Computed values

| Formula | Case | Method | Remark | Result |
|---|---|---|---|---|
| oxygen vacancy close to the interface between amorphous SiO2 and (010) β-Ga2O3 | 0.4 Å into the amorphous SiO2 from interface 1, at a site bonded to 2 Ga + 1 Si | TASK | one site in one model; a metastable level in HSE06; not converged with the cell's size; the same calculation in HSE06 missed its lab check | defect transition energy (+2/+1) measured upward from the top of the β-Ga2O3 valence band 2.95 eV; defect transition energy (+1/0) measured upward from the top of the β-Ga2O3 valence band 1.87 eV |
| C on O's site with added H near the interface of amorphous Al2O3 on β-Ga2O3(-201) | 0.8 Å into the β-Ga2O3 from interface 1 | HISS | one site in one model; a metastable level in HSE06; the same calculation in HSE06 missed its lab check | defect transition energy (0/-1) measured upward from the top of the β-Ga2O3 valence band 2.96 eV |